Calculations on InLiO in P4/mmm with PBEsol yield a density of states within about 0.4 eV of the Fermi energy of 0.164 states/eV per atom.
Calculations on PtHfSe₃Te in Pm with rev-vdW-DF2 yield a density of states within about 0.4 eV of the Fermi energy of 0.247 states/eV per atom.
With r2SCAN, we obtain for a neutral Bi-on-As antisite in BiInAsSb in R3m (28-atom cell) a density of states within about 0.4 eV of the Fermi energy of 0.521 states/eV per atom.
Calculations on Sn₂InCuO₆ in R3 with r2SCAN yield a density of states within about 0.4 eV of the Fermi energy of 0.131 states/eV per atom.
With PBEsol, we obtain for La(Ca) in In₂CaSi₂ in P4mm (16.7% La doping) a density of states within about 0.4 eV of the Fermi energy of 0.228 states/eV per atom.
With r2SCAN, we obtain for Rb2AgBiBr6 in P4/mmm (remark: doubtful) a density of states within about 0.4 eV of the Fermi energy of 0.092 states/eV per atom.
Calculations on Zn₃LaSi₂ in P6/mmm with PBE yield a density of states within about 0.4 eV of the Fermi energy of 0.429 states/eV per atom.
With LDA, we obtain for In₈Ag₃Ni in P422 a density of states within about 0.4 eV of the Fermi energy of 0.420 states/eV per atom.